First-principles data

reaction Mo((CH3)3CN)2Cl2* + Si* → Mo((CH3)3CN)2Cl* + SiCl* on Mo(110) by RPBE//rev-vdW-DF2 -> activation barrier from the separately adsorbed reactants 1.42 eV
cyclo[C(C(C)(CH<sub>2</sub>))CCHC(CH<sub>2</sub>)CHCH]* + O* → cyclo[C(C(C)(CH<sub>2</sub>))CCC(CH<sub>2</sub>)CHCH]* + OH* on Ru(10-15) by rev-vdW-DF2 (remark: this method missed its lab check; a lower minimum lies just before the saddle) -> activation barrier from the separately adsorbed reactants 1.45 eV